Computed values

At the DFT (r2SCAN) level, HoNbO4 (C2/c) shows a crystallographic density D_x of 7.35 g/cm3 and a signed distance to the hull of all other phases (positive above) of -117 meV per atom.
According to DFT (r2SCAN), ThTiSi₃ (#194) has a crystallographic density D_x of 6.51 g/cm3, a signed distance to the hull of all other phases (positive above) of -12 meV per atom, a cohesion energy of 5.63 eV atom⁻¹ and a D(E_F) of 0.53 per eV per atom.
At the r2SCAN+rVV10 level, CuIn₅Te₈ (#111) shows a crystallographic density D_x of 5.75 g/cm3, a signed distance to the hull of all other phases (positive above) of 7 meV per atom and a cohesion energy of 3.05 eV atom⁻¹.
At the DFT (r2SCAN) level, KCu₃ZnAs₂ (#10) shows a crystallographic density D_x of 5.75 g/cm3, a signed distance to the hull of all other phases (positive above) of 44 meV per atom, a cohesion energy of 3.06 eV atom⁻¹ and a D(E_F) of 0.15 per eV per atom.
At the r2SCANh level, Pb₈MnZr₇O₂₄ (#221) shows a crystallographic density D_x of 8.12 g/cm3 and a signed distance to the hull of all other phases (positive above) of 104 meV per atom.
In the lab, ZrN (Fm-3m) shows a density of 7.349 g/cm³ (NaCl type, X-ray density) and a cohesive energy of 7.48 eV per atom (NaCl type). According to r2SCAN+rVV10, B1 ZrN has a crystallographic density D_x of 7.29 g/cm3, a signed distance to the hull of all other phases (positive above) of 16 meV per atom, a cohesion energy of 7.41 eV atom⁻¹ and a D(E_F) of 0.32 per eV per atom.
At the DFT (PBEsol) level, CrP₄ (#15) shows a crystallographic density D_x of 4.04 g/cm3, a signed distance to the hull of all other phases (positive above) of -39 meV per atom and a D(E_F) of 0.13 per eV per atom.
At the r2SCAN+rVV10 level, AgAsF₆ (#148) shows a crystallographic density D_x of 4.64 g/cm3, a signed distance to the hull of all other phases (positive above) of -109 meV per atom and a cohesion energy of 3.51 eV atom⁻¹.
As measured, Zr2Al3C4 (P63mc) has a density of 4.73 g/cm³ (ceramic). At the r2SCAN+rVV10 level, Zr₂Al₃C₄ (#194) shows a crystallographic density D_x of 4.81 g/cm3, a signed distance to the hull of all other phases (positive above) of -8 meV per atom, a cohesion energy of 6.63 eV atom⁻¹ and a D(E_F) of 0.10 per eV per atom.
According to r2SCAN+rVV10, Cs4CaF6 (R-3c) has a crystallographic density D_x of 4.52 g/cm3, a signed distance to the hull of all other phases (positive above) of 22 meV per atom and a cohesion energy of 4.26 eV atom⁻¹.
According to DFT (r2SCAN), ordered Cd₀.₅Zn₀.₅S (#115) has a crystallographic density D_x of 4.50 g/cm3, a signed distance to the hull of all other phases (positive above) of 20 meV per atom and a cohesion energy of 2.99 eV atom⁻¹.
According to DFT (r2SCAN), Mg₂Zn₃SeS₄ (#44) has a crystallographic density D_x of 3.51 g/cm3, a signed distance to the hull of all other phases (positive above) of 23 meV per atom and a cohesion energy of 3.43 eV atom⁻¹.
According to DFT (r2SCAN), Y₂Te₄O₁₁ (#15) has a crystallographic density D_x of 5.80 g/cm3, a signed distance to the hull of all other phases (positive above) of -12 meV per atom and a cohesion energy of 4.85 eV atom⁻¹.
According to DFT (r2SCAN), Zr₃NiP₂ (#62) has a crystallographic density D_x of 6.51 g/cm3, a signed distance to the hull of all other phases (positive above) of 18 meV per atom, a cohesion energy of 5.99 eV atom⁻¹ and a D(E_F) of 0.56 per eV per atom.
According to r2SCAN+rVV10, Ga2SbP (I-42d) has a crystallographic density D_x of 5.08 g/cm3, a signed distance to the hull of all other phases (positive above) of 34 meV per atom and a cohesion energy of 3.43 eV atom⁻¹.
In experiments on ZnAs2 (P21/c), the density is 5.08 g/cm³. According to DFT (r2SCAN), ZnAs2 (P21/c) has a crystallographic density D_x of 5.12 g/cm3, a signed distance to the hull of all other phases (positive above) of -91 meV per atom and a cohesion energy of 2.63 eV atom⁻¹.